Computed values

At the r2SCAN meta-GGA level, Zr2Ag3In3 (Pmmm) shows a DOS(EF) of 0.58 per eV per atom. According to r2SCAN meta-GGA, Cu4Au3Ga2 (C2/m) has a ρλ along the worst axis of 12.7 ×10⁻¹⁶ Ω m². At the r2SCAN+U level, MnIn(BO3)2 (P-1) shows an average on-site plus induced spin moment μs per Mn of 4 μB. According to r2SCAN meta-GGA, Zr3Zn2O (P4132) has an average Bader volume per Zr atom of 16.2 Å3, an average Bader volume per Zn atom of 18.9 Å3 and an average Bader volume per O atom of 10.4 Å3.